Formula	Symmetry	Case	Theory	Remark	Result	lab value
orthorhombic Hg2CdMg2Te5	C222_1, No. 20	-	DFT (PBEsol)	-	harmonic mean of the directional hole effective masses 0.160 mₑ; relative energy E_rel (reference: C222 ordering) -0.004 meV per atom	-
orthorhombic Ga2Co3Ni3	Pmmm, No. 47	+3.6% (001) biaxial strain	DFT (PBEsol)	-	mean atomic volume 11.3 Å³/atom	-
hexagonal Fe2CuAgO4	P-6m2, No. 187	-	DFT (PBEsol)	doubtful: it relaxed to a cell whose proportions differ from the given one's by over 8%	net spin moment 0.26 μB per atom	-
alpha-quartz germanium dioxide	-	+1.5% strain applied along the [1-100] axis	GLLB-SC	-	electron effective mass m* 0.48 mₑ	-
Sc2GaSb	Cmcm	-1.2% uniaxial strain along [001]	SOGGA	-	near-Fermi-level density of states (DOS, window half-width ≈ 0.2 eV) 0.514 states/eV per atom	-
triclinic SnTeS4	P-1, No. 2	P-1 ordered phase, 50% dissimilar pairs	PBE0	doubtful: it includes the strain energy of another functional's geometry	relative energy E_rel (reference: C2/m ordering) -28.50 meV per atom	-
monoclinic Zr2TiS5Se	Cm, No. 8	-1.5% (001) biaxial strain	PET-OMAD-S+D3(BJ) (machine-learned potential)	-	energy difference ΔE with respect to the unstrained lattice 2.714 meV per atom; half-trace of the in-plane stress tensor (compression negative) -1.538 GPa	-
rhombohedral arsenic trichloride	R-3, No. 148	at 6 GPa	DFT-LDA	doubtful: it relaxed to a cell whose proportions differ from the given one's by over 8%	mean atomic volume 20.2 Å³/atom	-
cubic NiW3	Pm-3n, No. 223	same cell size and shape as Cr3Ni	TM	-	near-Fermi-level density of states (DOS, window half-width ≈ 0.2 eV) 0.643 states/eV per atom; maximum site-projected spin moment 0.000 μB	-
tetragonal InCuSr2O3S	P4/nmm, No. 129	-	DFT (PBEsol)	-	formation energy from the elements -1.88 eV atom⁻¹	-
bcc tin	Im-3m, No. 229	at 1.5 GPa	HSE03	-	near-Fermi-level density of states (DOS, window half-width ≈ 0.2 eV) 0.519 states/eV per atom; mean magnitude of the group velocity on the Fermi surface 16.63 10⁵ m/s	-
V2Fe3Ni4	C2/m	-	r2SCAN meta-GGA	doubtful	net spin moment 0.72 μB per atom	-
spinel nickel germanate	-	at 2.5 GPa	AM05	-	maximum site-projected spin moment 1.537 μB	Ni2GeO4 (cubic, Fd-3m) at ambient pressure: ordered moment = 2.2 μB (for Ni, 4.2 K)
monoclinic Nb4Ti	C2/m, No. 12	+0.8% strain applied along the [100] axis	r2SCAN meta-GGA	-	near-Fermi-level density of states (DOS, window half-width ≈ 0.2 eV) 1.328 states/eV per atom; energy difference ΔE with respect to the unstrained lattice 0.390 meV per atom; uniaxial stress (+ tensile, − compressive) 1.085 GPa	-
orthorhombic Zn2LaGeC	Cmcm, No. 63	+0.8% (001) biaxial strain	DFT-LDA	-	near-Fermi-level density of states (DOS, window half-width ≈ 0.2 eV) 0.417 states/eV per atom	-
monoclinic Ni8As2P	C2/m, No. 12	-1.6% (001) biaxial strain	MACE-MPA-0 (machine-learned potential)	-	energy difference ΔE with respect to the unstrained lattice 4.350 meV per atom; half-trace of the in-plane stress tensor (compression negative) -3.810 GPa	-
cubic HfLa	Pm-3m, No. 221	-	vdW-DF3-opt2	-	stiffness matrix element C11 56.33 GPa; stiffness matrix element C12 61.64 GPa; stiffness matrix element C44 42.39 GPa	-
orthorhombic CoW2Ta3	Cmmm, No. 65	-	DFT (PBEsol)	-	net spin moment 0.13 μB per atom	-
monoclinic Ni2Ru3Mo5	Cm, No. 8	at 10 GPa	r2SCAN meta-GGA	-	mean atomic volume 13.5 Å³/atom	-
tetragonal Al2CuAgS4	I-42m, No. 121	+1.5% (001) biaxial strain	WC	-	harmonic mean of the directional hole effective masses 0.577 mₑ	-
beta-gallium selenide	-	-1% strain applied along the [11-20] axis	MACE-MPA-0+D3(BJ) (machine-learned potential)	-	energy difference ΔE with respect to the unstrained lattice 0.643 meV per atom; uniaxial stress (+ tensile, − compressive) -0.844 GPa	-
trigonal Bi2AcLi2Na	P-3m1, No. 164	-	mBEEF	-	formation energy from the elements -0.77 eV atom⁻¹	-
trigonal W3ZrS5Te3	P3m1, No. 156	-	r2SCAN+D3(BJ)	-	near-Fermi-level density of states (DOS, window half-width ≈ 0.4 eV) 0.277 states/eV per atom	-
tetragonal Co8Fe	I4/mmm, No. 139	-1% strain applied along the [110] axis	HSE06 hybrid DFT	-	theoretical E_gap 0.00 eV	-